Calculated properties

* amorphous gallium zinc oxide with an atomic Ga:Zn ratio of 5:1, Ga atom (bonded to 4 O; 3.31 Å from the defect) at an O vacancy with one H 2.2 Å away (charge -1; as H on metal; the missing O was bonded to 2 Ga and 1 Zn; the metals nearest to the vacant site are Ga at 1.6 Å, Ga at 1.7 Å, Zn at 2.4 Å, Ga at 3.0 Å and Ga at 3.1 Å): r2SCAN meta-GGA (remark: such values missed their lab check; a learned potential made the glass; metals trap two of the electrons) C_Q (e²qQ/h) of ⁷¹Ga 18.2 MHz, EFG asymmetry parameter η 0.19
* amorphous gallium zinc oxide with an atomic Ga:Zn ratio of 2:1, Ga atom (bonded to 4 O; 3.53 Å from the defect) at an O vacancy with one H 2.0 Å away (charge -1; as H on metal; the missing O was bonded to 2 Ga and 2 Zn; the metals nearest to the vacant site are Ga at 1.5 Å, Zn at 1.6 Å, Ga at 2.0 Å, Zn at 2.7 Å and Zn at 2.8 Å): r2SCAN meta-GGA (remark: such values missed their lab check; a learned potential made the glass; metals trap two of the electrons) C_Q (e²qQ/h) of ⁷¹Ga -22.0 MHz, EFG asymmetry parameter η 0.12